First-principles data

Rb$_2$HOBr (P2$_1$/m, #11), -0.5% [001] uniaxial strain by PBEsol => calculated smallest direct gap 3.452 eV
CdIn4P4Se (R3m), +2.4% shear strain between [1-100] and [11-20] by AM05 => calculated smallest direct gap 0.367 eV
Al$_3$Ga$_5$As$_8$ (P3m1, #156) by HSE06 => calculated smallest direct gap 1.645 eV
marcasite-type ruthenium diarsenide, ε = +3% along [001], all other strain components zero by HSE06 => calculated smallest direct gap 1.452 eV
wurtzite indium antimonide, ε = +1.5% along [0001], all other strain components zero by PBE0 => calculated smallest direct gap 0.832 eV, energy relative to the unstrained cell 1.261 meV/atom, uniaxial stress, positive in tension 1.608 GPa [measured: unstrained InSb (zincblende, F-43m): band gap 0.18 eV (298 K)]
ZnCaP (C2/m, #12) by HSE06 => calculated smallest direct gap 1.331 eV
Zn$_4$MgS$_4$Se (R3m, #160), biaxially strained by +3% in the (0001) plane, cell otherwise fixed by r²SCAN => calculated smallest direct gap 2.049 eV
Rb$_2$TeBr$_4$I$_2$ (I4/m, #87) by r²SCAN => calculated smallest direct gap 2.312 eV